Computed values

formula & space group & method & result & experiment \\
\hline
orthorhombic LiAlTiO4 & Pmc21, orthorhombic & a learned potential, which relaxed it where DFT didn't & volume, as a learned potential alone relaxes it 9.35 Å³ per atom; formation energy, as a learned potential alone relaxes it -3.150 eV per atom; energy above rivals, as a learned potential alone relaxes it 44 meV per atom & - \\
hexagonal SnBr2 & P63/m, hexagonal & r²SCAN+rVV10 & formation energy -0.8 eV/atom & SnBr2 (Pnma): formation enthalpy = -259 kJ/mol \\